SrSi(PO4)2 (C2/m) was studied in r2SCAN, where its band gap Eg neglecting spin-orbit coupling (r2SCAN) equals 6.33 eV.
Within r2SCAN, rhombohedral Sr3YCoO6 (R-3c) is found to have a band gap Eg neglecting spin-orbit coupling (r2SCAN) of 2.26 eV.
orthorhombic YAgO2 (Pnma) was studied in r2SCAN, where its band gap Eg neglecting spin-orbit coupling (r2SCAN) equals 2.09 eV.
Within r2SCAN, monoclinic Hg4GeS6 (Cc) is found to have a band gap Eg neglecting spin-orbit coupling (r2SCAN) of 0.59 eV.
Within r2SCAN, orthorhombic Sr2ZnTeS5 (Cmc2_1) is found to have a band gap Eg neglecting spin-orbit coupling (r2SCAN) of 0.75 eV.
triclinic C17H15BrN2O3 (P-1) was studied in r2SCAN, where its band gap Eg neglecting spin-orbit coupling (r2SCAN) equals 3.78 eV.
Within r2SCAN, monoclinic HgTeCl (C2/m) is found to have a band gap Eg neglecting spin-orbit coupling (r2SCAN) of 0.84 eV.
In experiments on Bi2S3 (orthorhombic, Pnma), the band gap is 1.3 eV. Bi2S3 (R-3c) was studied in r2SCAN, where its band gap Eg neglecting spin-orbit coupling (r2SCAN) equals 1.22 eV.
Sb4O7 (P-1) was studied in r2SCAN, where its band gap Eg neglecting spin-orbit coupling (r2SCAN) equals 3.04 eV.
TlHSO4 (P21/m) was studied in r2SCAN, where its band gap Eg neglecting spin-orbit coupling (r2SCAN) equals 5.00 eV.
K3Ta2AsSe11 (Cc) was studied in r2SCAN, where its band gap Eg neglecting spin-orbit coupling (r2SCAN) equals 1.46 eV.
Within r2SCAN, rhombohedral Rb8Br5Cl3 (R-3m) is found to have a band gap Eg neglecting spin-orbit coupling (r2SCAN) of 5.08 eV.
monoclinic Ca(BF4)2 (C2/m) was studied in r2SCAN, where its band gap Eg neglecting spin-orbit coupling (r2SCAN) equals 9.30 eV.
As measured, Sr4Ta2O9 (cubic) has a band gap of 4.81 eV (powder). hexagonal Sr4Ta2O9 (P6_3/m) was studied in r2SCAN, where its band gap Eg neglecting spin-orbit coupling (r2SCAN) equals 4.88 eV.
Cs2MgF4 (I4/mmm) was studied in r2SCAN, where its band gap Eg neglecting spin-orbit coupling (r2SCAN) equals 7.31 eV.
Within r2SCAN, monoclinic Cs2K3NaCl6 (C2/m) is found to have a band gap Eg neglecting spin-orbit coupling (r2SCAN) of 5.57 eV.
Within r2SCAN, NaLiTi3O7 (Fmmm) is found to have a band gap Eg neglecting spin-orbit coupling (r2SCAN) of 3.14 eV.
Within r2SCAN, cubic Fr2TlLaI6 (Fm-3m) is found to have a band gap Eg neglecting spin-orbit coupling (r2SCAN) of 3.22 eV.
orthorhombic NbO(PO4) (Pna2_1) was studied in r2SCAN, where its band gap Eg neglecting spin-orbit coupling (r2SCAN) equals 2.90 eV.
Within r2SCAN, tetragonal NaBiWTeO8 (I-4) is found to have a band gap Eg neglecting spin-orbit coupling (r2SCAN) of 3.42 eV.
Within r2SCAN, monoclinic RbCaCdCl5 (C2/c) is found to have a band gap Eg neglecting spin-orbit coupling (r2SCAN) of 4.72 eV.
Within r2SCAN, rhombohedral Li3LaSe3 (R-3) is found to have a band gap Eg neglecting spin-orbit coupling (r2SCAN) of 3.03 eV.
Within r2SCAN, tetragonal Cs2CaMgBi2 (P-4m2) is found to have a band gap Eg neglecting spin-orbit coupling (r2SCAN) of 1.15 eV.
orthorhombic CaBi2O4 (Fdd2) was studied in r2SCAN, where its band gap Eg neglecting spin-orbit coupling (r2SCAN) equals 1.76 eV.
triclinic Ca10Al3Ti4Ta3Si10O50 (P-1) was studied in r2SCAN, where its band gap Eg neglecting spin-orbit coupling (r2SCAN) equals 3.41 eV.
Within r2SCAN, cubic Cs2KAlCl6 (Fm-3m) is found to have a band gap Eg neglecting spin-orbit coupling (r2SCAN) of 5.58 eV.
tetragonal RbLi2TeI (I4mm) was studied in r2SCAN, where its band gap Eg neglecting spin-orbit coupling (r2SCAN) equals 3.23 eV.
tetragonal NaBaSeF (P4/nmm) was studied in r2SCAN, where its band gap Eg neglecting spin-orbit coupling (r2SCAN) equals 3.52 eV.
Within r2SCAN, monoclinic TlIn(CO3)2 (C2/c) is found to have a band gap Eg neglecting spin-orbit coupling (r2SCAN) of 4.59 eV.
Within r2SCAN, orthorhombic C4H6AgN3 (Pna2_1) is found to have a band gap Eg neglecting spin-orbit coupling (r2SCAN) of 3.81 eV.
Within r2SCAN, monoclinic C12H12I2N2Zn (C2/c) is found to have a band gap Eg neglecting spin-orbit coupling (r2SCAN) of 2.56 eV.
Within r2SCAN, orthorhombic TeS2 (Pbcn) is found to have a band gap Eg neglecting spin-orbit coupling (r2SCAN) of 1.56 eV.